First-principles data

With LAK on r2SCAN geometries, we obtain for a Ga atom (bonded to 4 O; 3.15 Å from the defect) at an O vacancy (charge +2; the missing O was bonded to 2 In and 1 Zn; nearest metals Zn at 2.2 Å, In at 2.6 Å, In at 2.6 Å, Zn at 2.9 Å and In at 3.1 Å) in a-InGaZnO (In:Ga:Zn = 3:1:2) (remark: such values missed their lab check; a learned potential made the glass) a quadrupole coupling C_Q of ⁷¹Ga of -10.1 MHz.
With PBEsol on HSE06 geometries, we obtain for Ir replacing Ga (IrGa) in wurtzite GaN [P63mc] (charge -1, spin 3/2, about C3v symmetry, nucleus: N with 3 Ga at 1.90 Å and 1 Ir at 2.11 Å, 2.11 Å from the atom with the most spin) an isotropic ¹⁴N hyperfine coupling a of 3.96 MHz, an axial ¹⁴N hyperfine coupling b (A∥ = a + 2b) of 1.27 MHz, a quadrupole coupling eQVzz/h of ¹⁴N of 0.16 MHz and a net spin on the atom (in its Voronoi cell) of 0.174 electrons.
With PBEsol, we obtain for the band of the Si-O stretch of OH bonded to Si (mixed with the bend of OH bonded to Si; the lower in wavenumber of 2 such; one mode per cell) at the reacting site after the step Hf-O-H* + SiH3(NiPr2) → Hf-O-SiH3* + HNiPr2 (earlier: HfCl4 binds at O-H and loses Cl as HCl, then H2O replaces the grafted group's Cl with OH, releasing HCl (three times)) on alpha-cristobalite SiO2 (101) surface carrying 4.9 × 10¹⁴ single silanols/cm² (slab model with a cell area of 1.6 nm²) (remark: not checked against measurements; the product may have lower forms; rough, from few k-points) an infrared intensity (per cell, summed over both in-plane directions) of 13 km/mol.
With harmonic transition-state theory on rev-vdW-DF2, we obtain for the reaction Al(CH3)3* → Al(CH3)2* + CH3* on Al/Rh-terminated RhAl(110) precovered with 15.8 Rh per nm² (1.01 nm² cell) (remark: this method missed its lab check on clean surfaces' barriers; an adsorbed state may be short-lived; only an estimate, as no saddle converged; further bonds break past the saddle) a log10 of the backward rate constant in s⁻¹ (300 °C, per site at unit coverages) of 10.7.
With r2SCAN+rVV10 + harmonic transition-state theory on rescaled r2SCAN geometries and vibrations, we obtain for diffusion of interstitial Ar in Ta2N [P-31m] (fastest in-plane direction within (001), 1 bar Ar, dilute limit, no compound formation) (remark: not checked against measurements; the lowest interstitial has a host atom off its site, which may take a high barrier to reach; in the undisturbed crystal it would dissolve less, bind to vacancies more strongly and perhaps move faster; the small cell strains the saddle, raising its energy) a log10 of the permeability in atoms/(m s) (100 °C) of -156.5, a log10 of the permeability in atoms/(m s) (400 °C) of -80.2 and a log10 of the permeability in atoms/(m s) (800 °C) of -44.9.
Calculations on the reaction OH(surface) + 1/2 F2(g) → F(surface) + 1/2 O2(g) + 1/2 H2(g) on Si(111) surface with every top-layer Si capped by one OH, after 7.8 OH per nm² are exchanged for F (in-plane supercell area: 1.15 nm2) with HSE06//r2SCAN+rVV10 (remark: r2SCAN+rVV10 missed its lab check on metals) yield a mean reaction energy (from zero up to this coverage) of -0.60 eV.
With PBEsol at r2SCAN's lattice, we obtain for the vacancy-C pair (VB–CN) in zinc blende BN (trigonal C_3v center, charge q = 0) a mean distance from C to 3 B neighbours (for the defect's C) of 1.555 Å.
Calculations on the reaction Rh(cod)(Cp)* → Rh(cyclo[CCH2CH2CHCHCH2CH2CH])(Cp)* + H* on Rh(211) precovered with 7.9 NH per nm² (1.78 nm² cell, cod: 1,5-cyclooctadiene) with RPBE//rev-vdW-DF2 yield an energy of the transition state relative to the gas-phase reactant of 2.39 eV.
Calculations on Mn replacing W (MnW) in W2N [I41/amd] with r2SCAN (remark: not checked against measurements; the host's order may not be its lowest; the ideal crystal is unstable in this method) yield a solution energy (against bulk Mn and bulk W) of -0.67 eV.
With LAK with a full core hole on r2SCAN geometries, we obtain for an O atom (neighbours Ga at 1.91 Å (which has 5 O), Zn at 1.98 Å (4 O), Zn at 2.00 Å (5 O), Zn at 2.02 Å (4 O)) in amorphous GaZnO_x (Ga/Zn = 1/1) (no defects, quench #8, broadening = 1 eV, energy calibrated to expt. ZnO peak) (remark: not checked against measurements; a learned potential made the glass) a peak cross-section of the O K-edge absorption (1st of 4 peaks) of 0.95 Mb, a peak cross-section of the O K-edge absorption (2nd of 4 peaks) of 0.91 Mb, a peak cross-section of the O K-edge absorption (3rd of 4 peaks) of 0.59 Mb and a peak cross-section of the O K-edge absorption (4th of 4 peaks) of 0.43 Mb.
With PBE0-D3(BJ)//ωB97X-D3(BJ), we obtain for the gas-phase ion-pair formation e⁻ + BH2(NMe2) → BH2⁻ + NMe2⁺ (rearranged) + e⁻ (remark: not checked against measurements; a ground state's spin is unsure) a thermochemical threshold energy at 0 K of 11.00 eV.
Calculations on Y replacing In (YIn) in cubic In2O3 (indium site of C2 point symmetry, charge q = +2, scattering from mobile carriers omitted, [defect] = 1 × 10²⁶ m⁻³) with PBEsol (partly with r2SCAN force constants) + T-matrix and Boltzmann transport (remark: the same calculation in r2SCAN missed its lab check on dopants that give free carriers; the defect's scattering is probably a little low) yield a lattice thermal conductivity at 300 K (with only the defect's force-constant change) of 10.6 W/(m K).
Calculations on the vacancy-Ca pair (VO–CaHf) in m-HfO2 (charge +1, spin 1/2, on the O site with 3 Hf at a mean 2.08 Å, about C1 symmetry, nucleus: Hf with 7 O at 2.04 to 2.23 Å, 2.23 Å from the atom with the most spin) with DD-PBE0 on HSE06 geometries (remark: this charge is never the stable one; the isotropic part lacks core polarization) yield an isotropic ¹⁷⁷Hf hyperfine coupling a of -17.1 MHz and an axial ¹⁷⁷Hf hyperfine coupling b (A∥ = a + 2b) of -0.58 MHz.
Calculations on missing O atom with N added, near the boundary of amorphous HfO2 on amorphous In3GaZn2O8 (d_int = 0.1 Å (in a-HfO2, from interface #1)) with r2SCAN (remark: one site in one model; shallow levels aren't counted; includes a wider rearrangement of the stack; a more oxidized form may be more stable) yield a stable charge with the Fermi level at the VBM of amorphous In3GaZn2O8 of 5 e.
Calculations on the Mg-Ca pair (MgAl–CaAl) in wurtzite AlN [P63mc] (global-minimum configuration found for each charge state) with HSE06 (remark: the spin is unsure; not checked against measurements) yield a lowest principal value of the elastic dipole (positive if it expands the crystal) (charge 0) of 17.2 eV, a middle principal value of the elastic dipole (positive if it expands the crystal) (charge 0) of 25.1 eV and a highest principal value of the elastic dipole (positive if it expands the crystal) (charge 0) of 25.5 eV.
Calculations on Fe replacing Si (FeSi) in CoSi2 [Fm-3m] (rich limits from the elemental reference phases or the onset of spontaneous vacancy formation, neglecting secondary compound phases) with PBEsol on r2SCAN geometries (remark: not checked against measurements) yield a solution energy (Co-rich, Fe from bulk Fe) of 0.23 eV and a solution energy (Si-rich, Fe from bulk Fe) of 1.10 eV.
Calculations on gaseous Ni(vtms)(CO)3 (name: tricarbonyl(vinyltrimethylsilane)nickel) with ωB97X-D3(BJ) yield a zero-point energy of 4.917 eV.
Calculations on the product complex of the gas-phase protolysis ScHBr2 + H2 → ScH2Br + HBr (singlet) with PBE0-D3(BJ)//ωB97X-D3(BJ) (remark: not checked against measurements) yield an enthalpy at 298 K relative to the separated reactants of 162.9 kJ/mol.
With r2SCAN+rVV10, we obtain for the reaction In-O + H2 → In-H + H-O of one molecule with one In-O bond in amorphous phase of InGaZnO4 (at one 2.18 Å bond picked as typical, with the attacked In bonded to 5 O, and the leaving O to 1 Ga, 1 Zn and 1 In at angles of 114° and 126° to the bond, at the transition state) (remark: a learned potential made the glass; reducing the cations instead may be far more favourable) an imaginary wavenumber with the rest of the glass held still of 513 cm-1, a distance from the attacked In to the leaving O of 2.70 Å, a distance from the attacked In to the molecule's attacking H of 2.06 Å, a distance from the molecule's attacking H to the transferred H of 0.96 Å and a distance from the leaving O to the transferred H of 1.21 Å.
Calculations on the H-H pair (H_i–H_i) in θ-Al2O3 (charge +1, spin 1/2, about C1 symmetry, nucleus: Al with 6 O at 1.85 to 2.01 Å, 3.99 Å from the atom with the most spin) with DD-PBE0 on HSE06 geometries (remark: this charge is never the stable one) yield a quadrupole coupling eQVzz/h of ²⁷Al of 3.23 MHz and a net spin on the atom (in its Voronoi cell) of 0.005 electrons.
With r2SCAN, we obtain for CoSi [P213] (B20 structure, in tension along [111], other stresses relaxed) a Young's modulus (at small strain) of 344 GPa.
With ωB97M-V//ωB97X-D3(BJ), we obtain for the gas-phase ligand exchange PtHCl(CO)2 + AlH3 → PtH2(CO)2 + AlH2Cl (remark: not checked against measurements) a reaction enthalpy at 298 K of -121.4 kJ/mol, a Gibbs energy of reaction at 100 °C and 1 bar of -125.8 kJ/mol, a Gibbs energy of reaction at 200 °C and 1 bar of -127.4 kJ/mol, a Gibbs energy of reaction at 300 °C and 1 bar of -129.0 kJ/mol and a Gibbs energy of reaction at 400 °C and 1 bar of -130.6 kJ/mol.
With HSE06, we obtain for O-vacancy defect near the interface between GeO2 and Ge(001) (5.1 Å into the amorphous GeO2 from interface 2, total charge +1, reaction: among the atoms of Ge-H-Ge, a step that breaks Ge-H and forms O-H) (remark: one path at one site in one model; not checked against measurements) a reaction energy (final less initial state) of 0.23 eV.
Calculations on an In atom (bonded to 5 O and 1 H; to 5 O without the defect; 2.22 Å from the defect) at an O vacancy holding one H (charge -1; as H on metal; the missing O was bonded to 2 In, 1 Ga and 1 Zn; nearest metals Ga at 1.9 Å, Zn at 2.1 Å, In at 2.2 Å, In at 2.4 Å and In at 3.6 Å) in a-InGaZnO (In:Ga:Zn = 3:2:1) with r2SCAN (remark: not checked against measurements; a learned potential made the glass; it may ionize in a larger cell; metals trap two of the electrons, and in HSE06 such forms are almost never as stable as charge +1; without the cell's charged background, about 0.2 eV higher per unit of positive charge; with the core hole its sign may differ) yield an initial-state In 1s binding-energy shift (relative to its element's mean in the defect-free film) of 0.24 eV and an initial-state In 1s binding-energy shift (relative to the same atom without the defect) of 0.25 eV.
With r2SCAN, we obtain for an O atom (bonded to 3 Ga; to 3 Ga and 1 Zn without the defect; 2.38 Å from the defect) at an O vacancy holding one H (charge +1; as H on metal; the missing O was bonded to 3 In and 1 Ga; nearest metals In at 2.3 Å, In at 2.4 Å, Ga at 2.4 Å, In at 2.5 Å and Ga at 2.8 Å) in a-InGaZnO (In:Ga:Zn = 2:3:1) (remark: such values missed their lab check; a learned potential made the glass) a quadrupole coupling C_Q of ¹⁷O of 5.79 MHz and a field-gradient asymmetry η of 0.78.
With r2SCAN+rVV10 on rescaled rev-vdW-DF2 geometries, we obtain for near-surface B diffusion into the Si-terminated NiSi2(111) slab (B areal density 2.0 nm⁻², from the energetically preferred site in the top 2.58 Å to that 2.58–5.16 Å below the surface) (remark: not checked against measurements; a host atom moved far off its site; metastable, as a structure with a displaced host atom lies lower; a lower minimum on the outer side makes the barrier from there higher; the saddle leads to a state with a displaced host atom) an overall barrier (without zero-point energy) of 1.07 eV.
Calculations on one H2 molecule in amorphous phase of WO3 with rev-vdW-DF2 on r2SCAN+rVV10 geometries (remark: not checked against measurements; a learned potential made the glass; its cells are open ones, with large voids; in some cells a structure isn't fully relaxed) yield a solution energy at the lowest site (from the free gas, negative if bound, median over 3 cells) of -0.11 eV.
Calculations on an O atom (bonded to 1 In and 3 Ga; to 1 In and 2 Ga without the defect; 3.89 Å from the defect) at interstitial H (charge -1; as a hydroxyl; nearest metals In at 2.4 Å, In at 2.5 Å, In at 2.5 Å, In at 2.9 Å and Ga at 3.2 Å) in amorphous InGaO_x (In/Ga = 2/1) with LAK on r2SCAN geometries (remark: such values missed their lab check; a learned potential made the glass; it may ionize in a larger cell; metals trap two of the electrons, and in HSE06 such forms are almost never as stable as charge +1; includes a lasting rearrangement of the glass) yield a quadrupole coupling C_Q of ¹⁷O of 3.34 MHz.
Calculations on decohesion at a (100) layer of molybdenum atoms substituting for copper in Cu [Fm-3m] (3.92 Mo atoms/nm² (1 per 4 primitive surface cells), charge-neutral supercell, cleaved between atomic layers 1.79 Å apart) with r2SCAN+rVV10 on r2SCAN geometries (remark: the same calculation in r2SCAN missed its lab check) yield a change in the relaxed work of separation per Mo atom (its segregation energy from the crystal to the new surface, negative if it embrittles) of 0.30 eV and a relative change in the relaxed work of separation (from the pure crystal's) of 4.7 %.
Calculations on an O atom (bonded to 4 Zn at 1.97 to 2.04 Å) in amorphous InZnO_x (In/Zn = 1/5) (pristine, quenched model 4) with LAK on r2SCAN geometries (remark: such values missed their lab check; a learned potential made the glass) yield a quadrupole coupling C_Q of ¹⁷O of 3.06 MHz.
Calculations on an N atom (in C2H6N; bonded to 2 C, and to 2 Zn of the surface) of the adsorbed product of the step ZrCp(NMe2)3 → Zr(C5H5)(NMe2)2* + NMe2* on bare wurtzite ZnO(10-10) (coverage 0.75 per nm²) with r2SCAN+rVV10 (remark: the product may have lower forms) yield a bond length N-C of 1.46 Å, a bond length N-Zn (to the surface) of 2.06 Å and a height above the adsorbate-free surface's top heavy atom of 1.6 Å.
With r2SCAN, we obtain for an In dangling bond (backed by two P and one O) near the interface of Al2O3 on In-terminated InP(001) (0.4 Å into the InP from interface 2, the lower cation-terminated (001) face of InP against Al2O3, total charge 0, reaction: In-H → H in one of that atom's back bonds) (remark: one path at one site in one model; the bonds that change differ from those named; not checked against measurements) a forward barrier of 1.20 eV.